First-principles data

## gas-phase ion-pair formation e⁻ + Ti(NMe2)(OH)2 → Ti(NMe2)(OH)⁺ + OH⁻ + e⁻
CCSD(T)//ωB97X-D3(BJ) results
remark: not checked against measurements
thermochemical onset at 0 K: 9.83 eV

## gas-phase DEA channel TaF(OH) + e⁻ → TaF⁻ + OH
PBE0-D3(BJ)//ωB97X-D3(BJ) results
remark: not checked against measurements; a ground state's spin is unsure
thermochemical onset at 0 K: 4.90 eV

## gas-phase dissociative ionization e⁻ + Mo(iPr)F5 → Mo(iPr)F4⁺ (as loosely held pieces) + F + 2 e⁻
B2GP-PLYP-D3(BJ)//ωB97X-D3(BJ) results
remark: not checked against measurements; a ground state's spin is unsure; DFT may falsely share the charge between the ion's pieces
thermochemical onset at 0 K: 12.07 eV

## gas-phase ion-pair formation e⁻ + CH2=C=O → CO⁺ + CH2⁻ + e⁻, parent molecule: ketene
ωB97M-V//ωB97X-D3(BJ) results
remark: not checked against measurements
thermochemical onset at 0 K: 16.97 eV

## gas-phase dissociative ionization e⁻ + SiH2(NEt2) → SiH2 + NEt2⁺ (rearranged) + 2 e⁻
r2SCAN-D4//ωB97X-D3(BJ) results
remark: not checked against measurements
thermochemical onset at 0 K: 8.30 eV

## dissociative (e,2e) ionization of gas-phase S(OH) to OH⁺ and neutral S
CCSD(T)//ωB97X-D3(BJ) results
remark: not checked against measurements
thermochemical onset at 0 K: 16.12 eV

## reaction MoO$_2$(NH$_2$)$_2$(g) + e⁻ → MoO$_2$(NH$_2$)(g) + NH$_2$⁻(g)
CCSD(T)//ωB97X-D3(BJ) results
remark: not checked against measurements; some of this molecule's thresholds have a large triples correction
thermochemical onset at 0 K: 3.04 eV

## the gas-phase dissociative ionization e⁻ + VH4 → VH3⁺ (rearranged) + H + 2 e⁻
CCSD(T)//ωB97X-D3(BJ) results
remark: not checked against measurements
thermochemical onset at 0 K: 8.71 eV